Calculated properties

Within LDA, AlIn₂ScO₆ in R3, #146 is found to have a calculated largest energy gap near the Fermi level of 2.766 eV and a calculated electronic gap between occupied and empty levels of 2.766 eV.
A neutral vacancy on the selenium sublattice in HfSSe in P-3m1, #164 (24-atom supercell) was studied in HSEsol (remark: doubtful: the step to a band edge, which was taken from another method's bands, may not hold here), where its calculated largest energy gap near the Fermi level equals 0.780 eV and its calculated electronic gap between occupied and empty levels equals 0.026 eV.
Within PBE0, a neutral aluminum antisite on the gallium site in AlGaAsSb in R3m, #160 (28-atom supercell) is found to have a calculated largest energy gap near the Fermi level of 1.219 eV and a calculated electronic gap between occupied and empty levels of 1.219 eV.
Within HSE, a neutral H vacancy (site 1 of 2) in α-LiH2N in I-4 (32-atom cell) (remark: doubtful) is found to have a calculated largest energy gap near the Fermi level of 2.757 eV.
A tellurium substitutional on arsenic (site 3 of 3) in GaInPAs in P1, #1 (substitution level 1/6) was studied in r²SCAN, where its calculated largest energy gap near the Fermi level equals 0.372 eV and its calculated electronic gap between occupied and empty levels equals 0.000 eV.
Within HSE, γ-Si3N4 in Fd-3m is found to have a calculated largest energy gap near the Fermi level of 4.678 eV and a calculated electronic gap between occupied and empty levels of 4.678 eV. As measured, Si3N4 (Fd-3m) has a band gap of 5.05 eV (γ, spinel, direct).
Zn₂SSe in R3m, #160 was studied in LDA, where its calculated largest energy gap near the Fermi level equals 1.232 eV and its calculated electronic gap between occupied and empty levels equals 1.232 eV.
Zr₂S₃Se in P3m1, #156 was studied in LDA, where its calculated largest energy gap near the Fermi level equals 0.372 eV and its calculated electronic gap between occupied and empty levels equals 0.372 eV.
LiH (lithium hydride) in R-3m, #166 (-2.4% biaxial strain in the (111) plane) was studied in r²SCAN, where its calculated largest energy gap near the Fermi level equals 3.622 eV and its calculated electronic gap between occupied and empty levels equals 3.622 eV.
A 2D form of GaInSSe was studied in HSE06@PBE, where its calculated largest energy gap near the Fermi level equals 2.411 eV and its calculated electronic gap between occupied and empty levels equals 2.411 eV.
Within HSE, a neutral vacancy on the lithium sublattice (site 2 of 2) in NbTaLi₂O₆ in R3, #146 (40-atom supercell) is found to have a calculated largest energy gap near the Fermi level of 4.239 eV, a calculated electronic gap between occupied and empty levels of 0.000 eV, a M_tot per cell of 1 μB and a max. atomic spin moment ms of 0.164 μB.
Within PBE+D3(BJ), a neutral interstitial hydrogen atom in enargite-type copper thiophosphate (32-atom supercell) is found to have a calculated largest energy gap near the Fermi level of 0.555 eV and a calculated electronic gap between occupied and empty levels of 0.000 eV.
Within HSE06@PBE, a neutral Sn vacancy in SnGeS4 in P3m1 (24-atom cell) is found to have a calculated largest energy gap near the Fermi level of 0.842 eV and a calculated electronic gap between occupied and empty levels of 0.842 eV.
An arsenic substitutional on sulfur in sulvanite-type copper tantalum sulfide (x_As = 25%) was studied in WC, where its calculated largest energy gap near the Fermi level equals 1.591 eV and its calculated electronic gap between occupied and empty levels equals 0.000 eV. In the lab, undoped Cu3TaS4 (sulvanite, P-43m) shows a band gap of 2.75 eV.
Within HSE, Ag₂O (silver(I) oxide) in P4₂/nnm, #134 (-0.8% biaxial strain in the (001) plane) is found to have a calculated largest energy gap near the Fermi level of 1.210 eV and a calculated electronic gap between occupied and empty levels of 1.210 eV. Measurements on unstrained Ag2O (Pn-3m) find a band gap of 1.2 eV (approximate value).
Within GGA-PBEsol, a scandium substitutional on zirconium in tetragonal zirconium oxysulfide (substitution level 1/8) is found to have a calculated largest energy gap near the Fermi level of 0.781 eV and a calculated electronic gap between occupied and empty levels of 0.000 eV.